optPBE-vdW run on GaAl2BSb4 (space group Pm) finished: E_f = 0.03 eV/atom
HSE06 run on ZrTiPd (space group P4/nmm) finished: E_f = -0.51 eV/atom
HSE06 run on CoPtCu (space group Imm2) finished: E_f = -0.30 eV/atom
PBEsol run on LaNi2P2 (space group I4/mmm) finished: E_f = -1.08 eV/atom
HSE06 run on RbAgF2 (space group R-3m) finished: E_f = -1.92 eV/atom
SCAN run on CoSbTe (space group P213) (remark: doubtful: it includes the strain energy of another functional's geometry) finished: E_f = -0.19 eV/atom
PBEsol run on ZnScAsSe (space group R3m) finished: E_f = -0.72 eV/atom
rVV10 run on Mo2PtS6 (space group C2/m) finished: E_f = -0.67 eV/atom